DFT results

[r2SCAN+U] VO in Pmmn, at 300 K: lattice thermal conductivity κ_L = 64 W/(m·K), isotope-pure lattice thermal conductivity (LTC) = 64 W/(m·K), phonon thermal conductivity κ_ph in grains of size 100 nm = 33 W/(m·K), thermal diffusivity due to phonons = 20 mm²/s, constant-volume heat capacity = 3.26 MJ/(m³ K), heat-capacity-weighted anharmonic phonon linewidth as a percentage of frequency = 0.53
[DFT-r2SCAN] MnP-type MoAs in Pnma, #62 (remark: without LO-TO splitting): highest-frequency Γ mode without LO–TO splitting = 281 cm⁻¹